| Crystal | Space group | Case | Functional | Remark | Result |
|---|---|---|---|---|---|
| a-SiO₂ (4.1 OH/nm²) | - | etch step (*O)3SiF + H2(g) → (*O)2SiHF + *OH (H2 breaking the Si-O back bond), Si site with initial bond lengths Si-F 1.58 Å and Si-O 1.60, 1.61, 1.63 Å, breaking the 1.63 Å bond, 1.45 nm² cell | r2SCAN+rVV10 | one patch of a glass that a learned potential made; one site of one small amorphous model; the reference surface relaxed to a lower form; the surface is metastable, as it has a lower form | E_HOMO (slab, before reaction, vs. vacuum) -8.30 eV; position of the slab's lowest empty level prior to reaction, with the vacuum level set to zero -2.08 eV; Δμ⊥ per cell (initial surface → TS, outward positive) 0.00 e Å |
| molybdenite (MoS₂) | P6₃/mmc | (V_S + O_S) complex, 2H polytype, at the measured lattice, charge 0, atom: Mo with 1 O at 2.04 Å and 4 S at 2.39 to 2.40 Å, 2.0 Å from the defect | r2SCAN | - | ground-state Bader charge of Mo 1.23 e; Mo Bader charge variation ΔQ with respect to the perfect lattice -0.03 e |
| CH₃CH(CH₃)NCHCH₃ adsorbed on the Si-terminated CoSi₂(111) surface | - | - | rev-vdW-DF2 | - | shortest C–Si bond length between adsorbate and surface 1.98 Å; shortest N–Si bond length between adsorbate and surface 1.86 Å; shortest N–Co bond length between adsorbate and surface 2.06 Å; maximum C-C bond length within the adsorbate 1.53 Å; maximum C–N bond distance in the adsorbate 1.51 Å |
| elementary step COOH* + * → CO₂* + H* on Al₃Ti(110) with Al termination | - | - | rev-vdW-DF2 | this method missed its lab check; further bonds break past the saddle | forward barrier Ea,fwd, referenced to the adsorbed reactant 0.61 eV |